DFT results

According to PBEsol, IrPdCoFe in Pmmm has a volume of 12.7 Å³/atom.